Simulation summary

AgMnTe2 (space group P21/m, monoclinic) by r²SCAN+rVV10 → N(E_F) with SOC 0.42 per eV per atom
Ce2ThN3 (space group P-3m1) by r²SCAN → N(E_F) with SOC 0.75 per eV per atom
Ti9Te16 (space group P2/m, monoclinic) by r²SCAN+rVV10 → N(E_F) with SOC 0.53 per eV per atom
Nb3Au2 (space group I4/mmm, tetragonal) by r²SCAN → N(E_F) with SOC 0.59 per eV per atom
Ta3Al (space group Pm-3n, cubic) by r²SCAN → N(E_F) with SOC 1.37 per eV per atom, E_coh with spin-orbit coupling 6.69 eV atom⁻¹
Y3Pt2Si4 (space group C2/m, monoclinic) by r²SCAN → N(E_F) with SOC 0.41 per eV per atom, E_coh with spin-orbit coupling 5.71 eV atom⁻¹
Y2IrCu (space group P21/m) by r²SCAN → N(E_F) with SOC 0.76 per eV per atom, E_coh with spin-orbit coupling 5.24 eV atom⁻¹
Hf3MoZn2 (space group Cmmm) by r²SCAN → N(E_F) with SOC 0.74 per eV per atom
AgSnTeS4 (space group Imma) by r²SCAN → N(E_F) with SOC 0.33 per eV per atom
HfMoGe (space group Pnma, orthorhombic) by r²SCAN → N(E_F) with SOC 0.36 per eV per atom
CaAu3Si2 (space group C2/m, monoclinic) by r²SCAN → N(E_F) with SOC 0.34 per eV per atom
Pt2Cu2Ge (space group R-3m, rhombohedral) by r²SCAN → N(E_F) with SOC 0.20 per eV per atom
TiIr2 (space group Cmmm, orthorhombic) by r²SCAN → N(E_F) with SOC 0.58 per eV per atom, E_coh with spin-orbit coupling 6.66 eV atom⁻¹
Pd3Au3Te8 (space group R-3m, rhombohedral) by r²SCAN+rVV10 → N(E_F) with SOC 0.61 per eV per atom
Y2Rh12Sb7 (space group P-3, trigonal) by r²SCAN → N(E_F) with SOC 0.73 per eV per atom
RbNiPaTe3 (space group P21/m, monoclinic) by r²SCAN+rVV10 → N(E_F) with SOC 0.49 per eV per atom